## amorphous In-Ga-O with In:Ga = 1:1, O atom (neighbours In at 2.04 Å (which has 5 O), In at 2.10 Å (6 O), In at 2.11 Å (6 O)), non-defective cell, melt-quench realization 5
r2SCAN ΔSCF results
remark: not checked against measurements; a learned potential made the glass
oxygen 1s core-level binding energy minus its mean value in the film without defects: -1.23 eV

## amorphous Al2O3 film with TiN(001) top and bottom electrodes, O atom (bonded to 3 Al at 1.77 to 1.87 Å; 3.3 Å from the defect's centre; 5.4 Å into the amorphous Al2O3 from the electrode's outer plane) at an O vacancy (2.2 Å into the amorphous Al2O3 from the electrode's outer plane) in a stack
r2SCAN ΔSCF results
remark: atoms' shifts narrowly missed their lab check; one small model of the interface; the stack has a lower, rebuilt form; the shift's zero is unsure by a few tenths of an eV
EB(O 1s) − ⟨EB⟩(O 1s in defect-free amorphous Al2O3, 3–5.5 Å from the metal): -0.19 eV